Cl₂HK₃O₆PdS₂ (space group Cmc2₁, no. 36) was studied in DFT (r2SCAN), where its mean Bader basin volume V_Bader of K equals 20.7 Å3, its mean Bader basin volume V_Bader of Pd equals 21.4 Å3, its mean Bader basin volume V_Bader of H equals 1.1 Å3, its mean Bader basin volume V_Bader of S equals 6.9 Å3, its mean Bader basin volume V_Bader of Cl equals 34.0 Å3 and its mean Bader basin volume V_Bader of O equals 17.7 Å3. Within r2SCAN+rVV10, CaS₅Sn₂ (space group Pmmn, no. 59) is found to have a hole density-of-states effective mass of 3.1 m0, a N_v at room temperature of 1.3e+20 cm⁻³ and a ΔE(VB1–VB2) of 0.00 eV. Ba2OTe (space group Cmcm) was studied in r2SCAN+rVV10 shifted to the HSE06 gap, where its index of refraction for a-polarized light (589 nm) equals 2.34, its n (E ∥ b, λ = 589 nm) equals 2.30 and its n_c(589 nm) equals 2.33. Within DFT (r2SCAN), AgF₆ScZn (space group P3̄1c, no. 163) is found to have an effective mass of holes in the a–b plane of 13 m0 and a hole effective mass along [001] of 8.2 m0.